In₀.₅Al₀.₁₂₅Ga₀.₃₇₅As/In₀.₅Al₀.₅As₀.₃₇₅P₀.₆₂₅ heterostructure, pseudomorphic on InP(001) by HSE06 with spin–orbit coupling → ΔEc (In₀.₅Al₀.₅As₀.₃₇₅P₀.₆₂₅ relative to In₀.₅Al₀.₁₂₅Ga₀.₃₇₅As) 0.627 eV, ΔEv (In₀.₅Al₀.₁₂₅Ga₀.₃₇₅As relative to In₀.₅Al₀.₅As₀.₃₇₅P₀.₆₂₅) 0.347 eV, calculated Eg(In₀.₅Al₀.₁₂₅Ga₀.₃₇₅As) 0.825 eV
In0.125Ga0.875As0.125Sb0.875/In0.25Al0.75As on InP(001) by HSE06 with spin–orbit coupling → ΔEc (In₀.₂₅Al₀.₇₅As relative to In₀.₁₂₅Ga₀.₈₇₅As₀.₁₂₅Sb₀.₈₇₅) 0.0742 eV, ΔEv (In₀.₁₂₅Ga₀.₈₇₅As₀.₁₂₅Sb₀.₈₇₅ relative to In₀.₂₅Al₀.₇₅As) 1.16 eV, calculated Eg(In₀.₁₂₅Ga₀.₈₇₅As₀.₁₂₅Sb₀.₈₇₅) 0.517 eV, calculated Eg(In₀.₂₅Al₀.₇₅As) 1.75 eV
Ge/Si₀.₀₆₂₅Ge₀.₈₇₅Sn₀.₀₆₂₅ heterostructure, pseudomorphic on Si₀.₀₃Ge₀.₉₇(001) by HSE06 with spin–orbit coupling → ΔEc (Si₀.₀₆₂₅Ge₀.₈₇₅Sn₀.₀₆₂₅ relative to Ge) -0.00778 eV, ΔEv (Ge relative to Si₀.₀₆₂₅Ge₀.₈₇₅Sn₀.₀₆₂₅) -0.0641 eV, calculated Eg(Ge) 0.715 eV, calculated Eg(Si₀.₀₆₂₅Ge₀.₈₇₅Sn₀.₀₆₂₅) 0.643 eV
Zn0.1875Cd0.8125Se/Zn0.25Cd0.125Mg0.625Se on InP(001) by HSE06 with spin–orbit coupling → ΔEc (Zn₀.₂₅Cd₀.₁₂₅Mg₀.₆₂₅Se relative to Zn₀.₁₈₇₅Cd₀.₈₁₂₅Se) 0.836 eV, ΔEv (Zn₀.₁₈₇₅Cd₀.₈₁₂₅Se relative to Zn₀.₂₅Cd₀.₁₂₅Mg₀.₆₂₅Se) 0.524 eV, calculated Eg(Zn₀.₁₈₇₅Cd₀.₈₁₂₅Se) 1.46 eV, calculated Eg(Zn₀.₂₅Cd₀.₁₂₅Mg₀.₆₂₅Se) 2.82 eV
SrHf₀.₅Zr₀.₅O₃/Ba₀.₅Ca₀.₅Sn₀.₇₅Ti₀.₂₅O₃ heterostructure, pseudomorphic on Sr₀.₅Pb₀.₅SnO₃(001) by a dielectric-dependent hybrid with spin–orbit coupling (remark: this method failed a lab check: barrier for electrons) → ΔEc (Ba0.5Ca0.5Sn0.75Ti0.25O3 relative to SrHf0.5Zr0.5O3) -1.36 eV
Ga₀.₄₃₇₅In₀.₅₆₂₅As/AlAs heterostructure, pseudomorphic on In₀.₉₃₇₅Al₀.₀₆₂₅P(001) by HSE06 with spin–orbit coupling → ΔEc (AlAs relative to Ga0.4375In0.5625As) 0.610 eV, ΔEv (Ga0.4375In0.5625As relative to AlAs) 0.459 eV, calculated Eg(In₀.₅₆₂₅Ga₀.₄₃₇₅As) 0.611 eV, calculated Eg(AlAs) 1.68 eV
In₀.₇₅Ga₀.₂₅As₀.₄₃₇₅P₀.₅₆₂₅/In₀.₃₇₅Al₀.₆₂₅As₀.₇₅P₀.₂₅ heterostructure, pseudomorphic on InP(001) by HSE06 with spin–orbit coupling → ΔEc (In₀.₃₇₅Al₀.₆₂₅As₀.₇₅P₀.₂₅ relative to In₀.₇₅Ga₀.₂₅As₀.₄₃₇₅P₀.₅₆₂₅) 0.650 eV, ΔEv (In₀.₇₅Ga₀.₂₅As₀.₄₃₇₅P₀.₅₆₂₅ relative to In₀.₃₇₅Al₀.₆₂₅As₀.₇₅P₀.₂₅) 0.102 eV, calculated Eg(In₀.₇₅Ga₀.₂₅As₀.₄₃₇₅P₀.₅₆₂₅) 0.999 eV, calculated Eg(In₀.₃₇₅Al₀.₆₂₅As₀.₇₅P₀.₂₅) 1.75 eV
GaAs0.9375P0.0625/AlP on AlP(001) by HSE06 with spin–orbit coupling → ΔEc (AlP relative to GaAs₀.₉₃₇₅P₀.₀₆₂₅) -0.566 eV, ΔEv (GaAs₀.₉₃₇₅P₀.₀₆₂₅ relative to AlP) 1.29 eV, calculated Eg(GaAs₀.₉₃₇₅P₀.₀₆₂₅) 1.53 eV, calculated Eg(AlP) 2.25 eV
GaSb₀.₇₅As₀.₂₅/Al₀.₆₂₅In₀.₃₇₅As heterostructure, pseudomorphic on InP(001) by HSE06 with spin–orbit coupling → ΔEc (Al0.625In0.375As relative to GaSb0.75As0.25) 0.0354 eV, ΔEv (GaSb0.75As0.25 relative to Al0.625In0.375As) 0.942 eV, calculated Eg(GaAs₀.₂₅Sb₀.₇₅) 0.634 eV, calculated Eg(In₀.₃₇₅Al₀.₆₂₅As) 1.61 eV
β-Ga₁.₅Al₀.₅O₃/β-Ga₀.₅Al₁.₅O₃ heterostructure, pseudomorphic on β-Al₀.₂₅Ga₁.₇₅O₃(010) by a dielectric-dependent hybrid with spin–orbit coupling → ΔEc (β-Ga0.5Al1.5O3 relative to β-Ga1.5Al0.5O3) 0.993 eV, calculated Eg(β-Ga1.5Al0.5O3) 5.51 eV, calculated Eg(β-Ga0.5Al1.5O3) 6.71 eV
In0.125Ga0.875As/Al0.5Ga0.5As on GaAs(001) by HSE06 with spin–orbit coupling → ΔEc (Al₀.₅Ga₀.₅As relative to In₀.₁₂₅Ga₀.₈₇₅As) 0.519 eV, ΔEv (In₀.₁₂₅Ga₀.₈₇₅As relative to Al₀.₅Ga₀.₅As) 0.348 eV, calculated Eg(In₀.₁₂₅Ga₀.₈₇₅As) 1.09 eV, calculated Eg(Al₀.₅Ga₀.₅As) 1.96 eV
Si0.40625Ge0.59375/Si0.3125Ge0.6875 on Si(001) by HSE06 with spin–orbit coupling → ΔEc (Si₀.₃₁₂₅Ge₀.₆₈₇₅ relative to Si₀.₄₀₆₂₅Ge₀.₅₉₃₇₅) 0.0348 eV, ΔEv (Si₀.₄₀₆₂₅Ge₀.₅₉₃₇₅ relative to Si₀.₃₁₂₅Ge₀.₆₈₇₅) -0.0973 eV, calculated Eg(Si₀.₄₀₆₂₅Ge₀.₅₉₃₇₅) 0.713 eV, calculated Eg(Si₀.₃₁₂₅Ge₀.₆₈₇₅) 0.651 eV